First-principles data

crystal, system, method, result
entrance-channel complex of the gas-phase RhCl(CO)2 + SiH2Cl2 → Rh(SiHCl2)(CO)2 + HCl silylation, spin singlet, ωB97X-D3(BJ), Rh-Cl internuclear distance for the bond broken in going from reactants to products 2.30 angstrom; Mayer bond order (MBO) of the Rh–Cl bond cleaved during the reaction 0.79; H-Si internuclear distance for the bond broken in going from reactants to products 1.86 angstrom; Mayer bond order (MBO) of the H–Si bond cleaved during the reaction 0.32; Rh–Si distance (bond formed in the reaction) 2.31 angstrom; Rh–Si Mayer BO (bond made in the reaction) 0.81
homogeneous gas reaction RhCl(PF3)2 + SiH3 → Rh(PF3)2 + SiH3Cl (abstraction route), -, ωB97X-D3(BJ), first reactant's reacting Rh–Cl bond length 2.26 angstrom; Mayer bond order of the first reactant's reacting rhodium–chlorine bond 0.86; Rh Hirshfeld charge (first reactant) 0.13 e